PBEsol run on rhombohedral Co₃Ni [R3̄m, rhombohedral], -3% equibiaxial strain in (0001) finished: net spin moment = 1.37 Bohr magnetons per atom
r²SCAN+rVV10 run on orthorhombic CrMnO₂F₂ [Cmmm, orthorhombic] finished: net spin moment = 1.17 Bohr magnetons per atom